(100) face of silicon, 2×1 reconstructed and covered with one hydrogen per dimer atom, after gaining 3.4 HF units per square nanometer, recoil ejection of H from the surface, primary knock-on atom H, 1.92 Å deeper than the outermost atom, 1 H–Si bond to the slab, directed along the normal toward vacuum, 1.18 nm² cell, 0 K by r2SCAN molecular dynamics (remark: this method missed its lab check on differences between elements' cohesive energies) -> minimum recoil energy for ejection 3.61 eV, threshold recoil energy / frozen-atom removal energy 1.03
wurtzite AlN, complex of a Ti dopant on an Al site and a Li dopant on an Al site, charge +1, spin 1, about C1 symmetry, nucleus: Al with 4 N at 1.87 to 1.89 Å, 4.61 Å from the atom with the most spin by r2SCAN on HSE06 geometries (remark: the ground state is unsure) -> ²⁷Al quadrupolar coupling constant -3.60 MHz, Voronoi spin population of the atom -0.003 electrons
bare monoclinic HfO2(-111), one impact of a neutral 25 eV Cl atom, incident along the normal, aimed at a point 0.1 Å from the highest Hf atom, on a line that passes 1.69 Å from O at the top and 0.10 Å from Hf 0.9 Å below the top, slab at 0 K by r2SCAN molecular dynamics (remark: the total energy wasn't well conserved; one trajectory, not a mean) -> max. recoil KE of any O slab atom 1.90 eV, max. recoil KE of any Hf slab atom 11.72 eV
hexagonal GaN, complex of a Sn dopant on a Ga site and a Fe dopant on a Ga site, M_tot = 5 μ_B at q = +1, M_tot = 4 μ_B at q = 0, metastable state at q = 0 by hybrid DFT (HSE06) (remark: such values missed their lab check) -> lattice relaxation energy in charge state +1, starting from the relaxed structure of charge state 0 0.55 eV, Huang–Rhys factor on the q = +1 potential energy surface, starting from the q = 0 structure 7.9, effective vibrational energy ħΩ of the charge +1 state along the +1/0 configuration coordinate 64 meV, lattice relaxation energy in charge state 0, starting from the relaxed structure of charge state +1 0.53 eV, Huang–Rhys factor on the q = 0 potential energy surface, starting from the q = +1 structure 7.9, effective vibrational energy ħΩ of the charge 0 state along the +1/0 configuration coordinate 60 meV
hydroxylated α-Al2O3(1-102), with 4.1 terminal OH and 4.1 bridging OH per nm², after adsorbing 4.9 HCl per nm², removal of one surface atom as AlCl3(g), 1.22 nm² slab cell by RPBE//r2SCAN+rVV10 (remark: not checked against measurements; an upper bound; the starting surface has a lower form) -> lowest removal energy found among the sites, with any ligands supplied by the surface 1.95 eV
diamond (C), complex of a N substitutional and a Mg substitutional, charge +1, spin 1, about C3v symmetry, nucleus: C with 4 C at 1.53 to 1.54 Å, 3.7 Å from the atom with the most spin, mean of 6 alike by r2SCAN on HSE06 geometries (remark: in a test radical the isotropic part was over 25% off the all-electron value) -> ¹³C isotropic hyperfine parameter a_iso 2.93 MHz, ¹³C anisotropic hyperfine parameter b (A∥ = a + 2b) 0.89 MHz
the reaction Ti(CH3CH(CH3)O)4* → Ti(CH3CH(CH3)O)3* + CH3CH(CH3)O* on N/Ti-terminated TiN(100) by harmonic transition-state theory on RPBE//rev-vdW-DF2 -> log10 of the reverse rate coefficient in s⁻¹ per surface site at 300 °C, for unit coverages of the reacting species 0.9
SiH3 adsorbed on the Ir(211) surface precovered with 14.6 × 10^14 F atoms/cm², slab cell with a surface area of 1.09 nm² by rev-vdW-DF2 (remark: the layer has a lower arrangement that the search missed) -> shortest adsorbate-to-substrate Si–Ir bond distance 2.42 angstrom, shortest adsorbate-to-substrate H–Ir bond distance 1.66 angstrom, longest Si–H bond in the adsorbed species 1.83 angstrom